Calculated properties

According to r2SCAN+SOC, the BaSrPt (110) surface [F-43m, #216] (t_film = 15.8 Å) (remark: doubtful: it includes the strain energy of another functional's geometry) has a surface formation energy of 0.50 J m⁻². At the TM level, the CsMgBi (100) surface [P4/nmm, #129] (t_film = 5.0 Å) shows an ionization energy of 2.55 eV. At the hybrid DFT (HSE06) level, the (110) facet of GeTe2 (germanium ditelluride) [I-42d, #122] (t_film = 8.3 Å) (remark: doubtful: it includes the strain energy of another functional's geometry) shows a surface formation energy of 0.42 J m⁻². At the DFT (r2SCAN) level, S_O (site 1 of 4) in monoclinic aluminum niobate [C2/m, #12] (sublattice concentration 1/32) shows a theoretical largest energy gap near the Fermi level of 3.159 eV and a theoretical energy gap between occupied and unoccupied states of 3.159 eV. At the DFT (r2SCAN) level, the La2NiZnO6 (11-20) surface [R-3, #148] (t_film = 8.2 Å) shows a conduction band minimum below the vacuum level of 5.57 eV. At the PBEsol+D3 level, H_i^0 in CdZn2SSe2 [I-4m2, #119] (30-site supercell) shows a cell spin magnetic moment of 0.926 Bohr magnetons and a highest spin magnetic moment among all atomic sites of 0.293 Bohr magnetons. According to DFT (LDA), Zr_Mo (site 2 of 2) in β′-molybdenum trioxide (sublattice concentration 1/8) has a cell spin magnetic moment of 2 Bohr magnetons and a highest spin magnetic moment among all atomic sites of 0.634 Bohr magnetons. At the TM level, CaMg6Zn6 [P6/mmm, #191] (remark: doubtful: it includes the strain energy of another functional's geometry) shows a formation enthalpy of -0.10 eV atom⁻¹. At the rev-vdW-DF2 level, orthorhombic palladium disulfide [Pbca, #61] shows a DOS within ~0.4 eV of EF of 0.232 states/eV per atom. According to hybrid DFT (HSE06), Mn_As^0 (next to 6 Ti) in MnTi3C2As2 [P3m1, #156] (32-site supercell) has a DOS within ~0.4 eV of EF of 0.292 states/eV per atom, a spin polarisation of the electronic states near the Fermi level of -8.30 %, a cell spin magnetic moment of 12.79 Bohr magnetons and a highest spin magnetic moment among all atomic sites of 4.244 Bohr magnetons. According to hybrid DFT (HSE06), a (100) film of LaPdGaAl2 (~9 Å slab cut parallel to the {100} planes of the tetragonal parent structure) has a WF of 3.87 eV. At the r2SCAN+D3(BJ) level, ordered In0.75Ga0.25Te0.25Se0.75 [Pm, #6] shows a conduction-band effective mass of 0.12 m₀. According to DFT (r2SCAN), V_Na^0 in ordered Cs0.5Na0.5PbBr3 [R3, #146] (supercell size: 40 atoms, reference: pure elements) has an energy of formation of 3.92 eV. According to hybrid DFT (HSE06), the Zr3Al2 (100) surface [P42/mnm, #136] (t_film = 3.8 Å) has a WF of 3.85 eV. At the DFT (PBEsol) level, the (10-10) surface of La3IrNi2Zn3 [P-62m] (6.2 Å film) shows a DOS within ~0.2 eV of EF of 0.729 states/eV per atom. According to DFT (r2SCAN), ordered Ba1.5Ca0.5Ag2SeTeF2 [I4mm, #107] has a hole conductivity effective mass (directional harmonic mean) of 0.579 m₀ and a Ba2Ag2SeTeF2–Ca2Ag2SeTeF2 mixing energy (P4mm endmembers as reference) of 16.30 meV atom⁻¹.